A surface C atom (bonded to 3 H, and to O of the adsorbate; 1.5 Å below the adsorbate-free surface's top heavy atom) beside reacted atomic O (turned into CH3O (with CH3 from the slab, on Si)) on α-cristobalite SiO2(101) with 2.4 OSiMe3 and 2.4 OH per nm² (coverage 0.61 per nm²) was studied in r2SCAN ΔSCF on r2SCAN+rVV10 geometries (remark: its lab check passed, but had no case like this; one of several forms of this termination; other products may be lower), where its core-level C 1s binding energy (from the vacuum level of the adsorbate-free surface, calibrated to one measured line) equals 291.44 eV.